Calculated properties

spinel ZnGa$_2$O$_4$ (space group Fd$\bar{3}$m)
functional: G0W0 from r²SCAN
theoretical direct–fundamental quasiparticle gap difference (G₀W₀, electron–hole interaction neglected): 0.25 eV